- gas-phase dissociation GaCl(NMe2)2 → Ga(NMe2)2 + Cl: PBE0-D3(BJ)//ωB97X-D3(BJ) (remark: not checked against measurements) bond dissociation energy at 0 K 4.49 eV
- uncovered (110) face of molybdenum, Zr atom (bonded to 4 N) of intact adsorbed Zr(NMe2)4, adsorption density 0.89 nm⁻²: r2SCAN+rVV10 shortest bond length Zr-N 2.09 Å, longest bond length Zr-N 2.22 Å, height above the adsorbate-free surface's top heavy atom 2.7 Å